First-principles data

HfWO4 in Pc by DFT-PBE → average nearest-neighbor distance around W (CN = 7) 2.096 Å